First-principles data

NbPtGe in P2_1/m by PET-OMat-S (machine-learned potential) -> minimum optical phonon frequency ω_min at the Γ point (imaginary modes negative) 84.71 1/cm
B2 CoAl in Pm-3m, +4.5% shear strain between [001] and [110] by HSEsol -> minimum optical phonon frequency ω_min at the Γ point (imaginary modes negative) 316.9 1/cm
Ga7NSb6 in I-4m2, on the lattice of Ga7NAs6 by PET-OMAD-S (machine-learned potential) -> minimum optical phonon frequency ω_min at the Γ point (imaginary modes negative) -43.25 1/cm
YInS2 in R-3m by PET-OMAD-S (machine-learned potential) -> minimum optical phonon frequency ω_min at the Γ point (imaginary modes negative) 48.62 1/cm
CaTaN2 in R-3m by r2SCAN -> minimum optical phonon frequency ω_min at the Γ point (imaginary modes negative) 162.4 1/cm
Pb5Si3 in Cm by r2SCAN -> minimum optical phonon frequency ω_min at the Γ point (imaginary modes negative) 16.90 1/cm
In2GaSb3 in P3m1 by PET-OMat-S (machine-learned potential) -> minimum optical phonon frequency ω_min at the Γ point (imaginary modes negative) 24.96 1/cm, lattice thermal conductivity at room temperature, averaged over x, y and z 8.326 W m-1 K-1, phonon thermal conductivity perpendicular to the c-axis at room temperature 8.460 W m-1 K-1, lattice thermal conductivity κL along c at room temperature 8.058 W m-1 K-1, average lattice thermal conductivity of the isotopically pure crystal at room temperature 8.375 W m-1 K-1
ScZrAl4 in F-43m by HSE06 -> minimum optical phonon frequency ω_min at the Γ point (imaginary modes negative) 167.8 1/cm
PbCdSn2Se4 in Pmmm, +1.12% shear strain between [100] and [010] by r2SCAN -> minimum optical phonon frequency ω_min at the Γ point (imaginary modes negative) -50.31 1/cm
BaPdInGa in R3m by N12 -> minimum optical phonon frequency ω_min at the Γ point (imaginary modes negative) 76.33 1/cm
Mg6IrRh2Cu3 in C2/m, at 12 GPa by r2SCAN -> minimum optical phonon frequency ω_min at the Γ point (imaginary modes negative) 69.40 1/cm
Fr2NaBiH2F4 in I4/mmm by PET-MAD-S 1.6 (machine-learned potential) -> minimum optical phonon frequency ω_min at the Γ point (imaginary modes negative) 70.17 1/cm